Simulation summary

At the r2SCAN meta-GGA level, CuKPuS3 (Cmcm) shows a magnitude of ms(Pu) with SOC of 3.91 μB and a net spin magnetic moment including spin–orbit interaction of 3.86 μB per formula unit.
According to r2SCAN+U, Fe2MoO12Sr4W (P-1) has a magnitude of ms(Fe) with SOC of 3.88 μB and a magnitude of ms(Mo) with SOC of 0.91 μB.
According to r2SCAN+U, TlNpF5 (Immm) has a magnitude of ms(Np) with SOC of 2.42 μB.
According to r2SCAN meta-GGA, SnYZr (P4/nmm) has a magnitude of ms(Zr) with SOC of 0.19 μB and a net spin magnetic moment including spin–orbit interaction of 0.22 μB per formula unit.